Calculations on the product complex of the gas-phase protolysis RuCp2 + HBr → RuCpBr + CpH (singlet) with ωB97X-D3(BJ) yield a d(Ru–C) for the bond broken by the reaction of 2.13 Å, a MBO of the Ru–C bond that breaks in the reaction of 2.38, a d(H–Br) for the bond broken by the reaction of 2.56 Å, a MBO of the H–Br bond that breaks in the reaction of 0.00, a separation of the ruthenium and bromine atoms between which the reaction forms a bond of 2.54 Å and a Mayer bond index of the Ru-Br bond that the reaction creates of 0.75.